Computed values

Q: What does LAK give for a substitutional As impurity at the Te site (AsTe) (next to 3 Sb) in GeSb2Te4 (GST124) (space group R3m) (1 out of 16) (remark: doubtful: it includes the strain energy of another functional's geometry)?
A: The substitution energy is 0.40 eV.

Q: What does MACE-MPA-0 (machine-learned potential) give for substitutional Ag (AgAu) in Au (gold) (space group Fm-3m) (1 out of 27)?
A: The substitution energy is -0.17 eV.

Task: estimate the r2SCAN result for a substitutional Ge impurity at the B site (GeB) in BPS4 (boron thiophosphate) (space group I-4) (1 out of 5).
Answer: substitution energy 1.75 eV

Task: estimate the optB88-vdW result for Bi substituting for Sn in TaSnSe4 (space group P2/m) (1 in 4) (remark: doubtful: it includes the strain energy of another functional's geometry).
Answer: substitution energy 0.25 eV

Task: estimate the PBE result for Hf substituting for Sc (site 2 of 2) in YSc2Al2N5 (space group R3m) (1 in 8) (remark: doubtful).
Answer: substitution energy -0.61 eV

Q: What does PBE give for a substitutional Hg impurity at the Li site (HgLi) in Nowotny–Juza lithium zinc nitride (1 out of 16)?
A: The substitution energy is 5.22 eV.

Q: What does PBE+D3(BJ) give for a substitutional S impurity at the N site (SN) (next to 3 Si) in Ge3Si3N8 (space group R3) (1 out of 16) (remark: doubtful: it includes the strain energy of another functional's geometry)?
A: The substitution energy is 3.31 eV.

Task: estimate the r2SCAN result for Zn substituting for Al (next to 2 P and 2 Sb) in Al3PSb2 (space group Cm) (1 in 15) (remark: doubtful: it includes the strain energy of another functional's geometry).
Answer: substitution energy 0.83 eV